In3P2Sb in P3m1, (11-20) face, t_film = 8.7 Å / DFT-HSE06 / CBM depth below vacuum 3.77 eV
CuSnO2, free-standing 2D crystal / DFT (LDA) (remark: doubtful) / mean density of states in a window of roughly ±0.4 eV centred on EF 0.317 states/eV per atom
SnCdS2 in P4/mmm / DFT-PBE / mean density of states in a window of roughly ±0.2 eV centred on EF 0.182 states/eV per atom
NiCo2Si6 in P-3m1, (10-10) face, t_film = 9.8 Å / DFT-PBEsol / specific surface energy 2.14 J/m2
YScAlN3 in P3m1, (11-20) surface, 6.4 Å film / DFT-PBEsol / CBM depth below vacuum 2.06 eV
MoWTa in Fmm2 / DFT-PBEsol / formation energy per atom -0.08 eV atom⁻¹
CdSiAs2 (cadmium silicon diarsenide) in R3m, (11-20) face, t_film = 8.2 Å / DFT-PBE / CBM depth below vacuum 4.53 eV [lab value: CdSiAs2 (chalcopyrite, I-42d): electron affinity = 3.85 eV]
Li4NF in I41/a, (001) face, t_film = 4.9 Å / PBEsol+D3 / E_vac − E_VBM 2.12 eV
YMg2 Laves phase / DFT-PBE / mean density of states in a window of roughly ±0.4 eV centred on EF 1.092 states/eV per atom
Hg2SeTe in Pmc21, (110) face, t_film = 11.6 Å / r2SCAN+rVV10 (remark: doubtful: it includes the strain energy of another functional's geometry) / specific surface energy 0.22 J/m2
Ga4AlPN4 in Imm2 / DFT-PBE / crystallographic density Dx 4.975 g/cm³ / average nearest-neighbor distance 1.992 Å / length of lattice vector a 3.338 Å / lattice parameter b 16.74 Å / length of lattice vector c 4.693 Å / average distance d_avg from P to the 4 nearest atoms 2.283 Å
Au2O3 (gold sesquioxide) in Fdd2, (010) face, t_film = 6.4 Å / HSE06@PBE / calculated band gap 1.03 eV
CaMgC4 in Cm, neutral Mg interstitial, 24-atom cell / DFT-PBE / calculated widest band gap in the vicinity of the Fermi level 1.587 eV / calculated E_gap (HOMO-LUMO) 0.000 eV
W2S3Se in P21/m / PET-MAD-S 1.6+D3(BJ) (machine-learned potential) / atomic volume 18.7 Å3/atom
Th2N2BrCl in P21/m, Se_Br, 1 in every 4 substituted / DFT-r2SCAN / ΔE_sub 2.24 eV
InRbTe2, (101) slab, about 8 Å thick, with cesium in place of the outermost rubidium / HSEsol / E_vac − E_VBM 4.97 eV